Within ωB97M-V//ωB97X-D3(BJ), the dissociation of gaseous MoCl3I⁺ into MoCl3 and I⁺ (remark: not checked against measurements; includes a large, rough spin-orbit shift) is found to have an energy of dissociation at 0 K of 3.53 eV.

F⁻ formation from gas-phase GeHF⁻ by neutral loss of GeH was studied in ωB97M-V//ωB97X-D3(BJ) (remark: not checked against measurements), where its energy of dissociation at 0 K equals 2.83 eV.

Within ωB97M-V//ωB97X-D3(BJ), the gas-phase dissociation ReO(NH2)⁻ → ReO⁻ + NH2 (remark: not checked against measurements; a ground state's spin is unsure) is found to have an energy of dissociation at 0 K of 4.00 eV.

Within ωB97M-V//ωB97X-D3(BJ), the gas-phase dissociation SH(OMe)⁻ → SH + OCH3⁻ (remark: not checked against measurements) is found to have an energy of dissociation at 0 K of 1.28 eV.

Within ωB97M-V//ωB97X-D3(BJ), the gas-phase dissociation MoOCl(OMe)⁻ → MoOCl⁻ + OCH3 (remark: not checked against measurements; a ground state's spin is unsure) is found to have an energy of dissociation at 0 K of 4.12 eV.

the gas-phase dissociation Nb(OEt)4⁺ → Nb(OEt)3⁺ + OEt was studied in ωB97M-V//ωB97X-D3(BJ) (remark: not checked against measurements; a structure keeps a stray imaginary mode), where its energy of dissociation at 0 K equals 4.53 eV.

Within ωB97M-V//ωB97X-D3(BJ), gas-phase OH elimination from PtO(OH)2⁻ yielding PtO(OH)⁻ (remark: not checked against measurements) is found to have an energy of dissociation at 0 K of 2.10 eV.

Within ωB97M-V//ωB97X-D3(BJ), the dissociation of InClBr2⁻ into InClBr⁻ and Br in the gas phase (remark: not checked against measurements) is found to have an energy of dissociation at 0 K of 2.24 eV.

gas-phase elimination of the NH2⁻ anion from GeCl(NH2)⁻ to leave GeCl was studied in ωB97M-V//ωB97X-D3(BJ) (remark: not checked against measurements), where its energy of dissociation at 0 K equals 3.58 eV.

Within ωB97M-V//ωB97X-D3(BJ), the gas-phase dissociation TaCl3(NH2)⁺ → TaCl3 + NH2⁺ (remark: not checked against measurements; a ground state's spin is unsure; spin-contaminated) is found to have an energy of dissociation at 0 K of 8.32 eV.

Within ωB97M-V//ωB97X-D3(BJ), the reaction RhOCl⁺(g) → RhO⁺(g) + Cl(g) (remark: not checked against measurements; a ground state's spin is unsure) is found to have an energy of dissociation at 0 K of 1.79 eV.

Within ωB97M-V//ωB97X-D3(BJ), the Rh + Cl⁻ dissociation channel of gas-phase RhCl⁻ (remark: not checked against measurements; spin-contaminated; a ground state's spin is unsure; an atom's spin-orbit lowering may be too small) is found to have an energy of dissociation at 0 K of 1.66 eV.

the gas-phase dissociation CF3COMe⁺ → CH3C(O)CF2 + F⁺ (parent molecule: 1,1,1-trifluoroacetone) was studied in ωB97M-V//ωB97X-D3(BJ) (remark: not checked against measurements), where its energy of dissociation at 0 K equals 11.93 eV.

Within ωB97M-V//ωB97X-D3(BJ), the reaction SiHF2Br⁺(g) → SiHF2⁺(g) + Br(g) (remark: not checked against measurements) is found to have an energy of dissociation at 0 K of 1.39 eV.

the dissociation of gaseous SbO2Cl⁺ into SbOCl and O⁺ was studied in ωB97M-V//ωB97X-D3(BJ) (remark: not checked against measurements), where its energy of dissociation at 0 K equals 4.94 eV.

the gas-phase dissociation CHCl2I⁺ → CCl2I + H⁺ was studied in ωB97M-V//ωB97X-D3(BJ) (remark: not checked against measurements), where its energy of dissociation at 0 K equals 7.63 eV.

Within ωB97M-V//ωB97X-D3(BJ), the gas-phase dissociation RuCpEt⁻ → RuEt⁻ + Cp (remark: not checked against measurements; spin-contaminated) is found to have an energy of dissociation at 0 K of 3.96 eV.

Within ωB97M-V//ωB97X-D3(BJ), the gas-phase dissociation Zn(CF3)2⁻ → Zn(CF3)⁻ + CF3 (remark: not checked against measurements) is found to have an energy of dissociation at 0 K of 2.34 eV.

the gas-phase dissociation CuClBr⁻ → CuCl⁻ + Br was studied in ωB97M-V//ωB97X-D3(BJ) (remark: not checked against measurements; the double hybrid and the other functionals disagree), where its energy of dissociation at 0 K equals 4.91 eV.

Within ωB97M-V//ωB97X-D3(BJ), the gas-phase dissociation NiCpH⁻ → NiCp⁻ + H (remark: not checked against measurements; the double hybrid and the other functionals disagree; a ground state's spin is unsure) is found to have an energy of dissociation at 0 K of 3.42 eV.

the gas-phase dissociation In(allyl)Me2⁺ → In(allyl)Me + CH3⁺ was studied in ωB97M-V//ωB97X-D3(BJ) (remark: not checked against measurements), where its energy of dissociation at 0 K equals 5.35 eV.

the reaction NiCl(NH2)⁺(g) → Ni(NH2)⁺(g) + Cl(g) was studied in ωB97M-V//ωB97X-D3(BJ) (remark: not checked against measurements; a ground state's spin is unsure; spin-contaminated), where its energy of dissociation at 0 K equals 2.28 eV.

the reaction Cl2O⁺(g) → ClO⁺(g) + Cl(g) was studied in ωB97M-V//ωB97X-D3(BJ) (remark: not checked against measurements), where its energy of dissociation at 0 K equals 1.52 eV.

Within ωB97M-V//ωB97X-D3(BJ), the gas-phase dissociation ClO3F⁻ → ClO3 + F⁻ (remark: not checked against measurements) is found to have an energy of dissociation at 0 K of 2.08 eV.

Within ωB97M-V//ωB97X-D3(BJ), the gas-phase dissociation SnMe2(OMe)⁻ → SnMe(OMe) + CH3⁻ (remark: not checked against measurements) is found to have an energy of dissociation at 0 K of 3.14 eV.

Within ωB97M-V//ωB97X-D3(BJ), the gas-phase dissociation InH3(NMe3)⁺ (in loosely held pieces) → InH2(NMe3)⁺ + H (remark: not checked against measurements) is found to have an energy of dissociation at 0 K of 0.03 eV.

Within ωB97M-V//ωB97X-D3(BJ), the gas-phase dissociation InMe2(OH)⁻ → InMe2 + OH⁻ (remark: not checked against measurements) is found to have an energy of dissociation at 0 K of 2.68 eV.

the gas-phase dissociation SnH(OMe)3⁺ → SnH(OMe)2⁺ + OCH3 was studied in ωB97M-V//ωB97X-D3(BJ) (remark: not checked against measurements), where its energy of dissociation at 0 K equals 1.40 eV.

Within ωB97M-V//ωB97X-D3(BJ), the reaction C2F5I⁺(g) → C2F5⁺(g) + I(g) (parent molecule: pentafluoroiodoethane) (remark: not checked against measurements) is found to have an energy of dissociation at 0 K of 1.20 eV.

the gas-phase fragmentation of the rearranged CHF2O⁺ cation to O⁺ and neutral CHF2 (parent molecule: difluoromethoxy radical) was studied in ωB97M-V//ωB97X-D3(BJ) (remark: not checked against measurements; unsure, as CCSD(T) disagrees), where its energy of dissociation at 0 K equals 10.81 eV.

the gas-phase dissociation SnMeI3⁺ → SnI3⁺ + CH3 was studied in ωB97M-V//ωB97X-D3(BJ) (remark: not checked against measurements), where its energy of dissociation at 0 K equals 1.43 eV.

Within ωB97M-V//ωB97X-D3(BJ), the gas-phase dissociation CNMe⁺ → CN + CH3⁺ (parent molecule: methyl isocyanide) (remark: not checked against measurements) is found to have an energy of dissociation at 0 K of 2.86 eV.